DFT results

Pd$_2$Te$_3$(11$\bar{2}$0) surface [R$\bar{3}$m], film thickness 4.0 Å | optB88-vdW | work function: 5.01 eV
TiSiO$_4$(001) surface [P$\bar{4}$2$_1$m], film thickness 5.7 Å | TASK | E$_{vac}$ − E$_{VBM}$: 7.88 eV
WMoGeSi$_3$ [Cmcm] | MACE-MPA-0 (machine-learned potential) | volume: 13.9 Å³ per atom
Y$_3$CuAl$_3$ [P$\bar{1}$], neutral vacant Cu site (Vac$_{Cu}$), 28-atom host supercell, chemical potentials taken from the elemental phases | hybrid DFT (HSE06) (remark: doubtful: it includes the strain energy of another functional's geometry) | E$_{form}$: 1.89 eV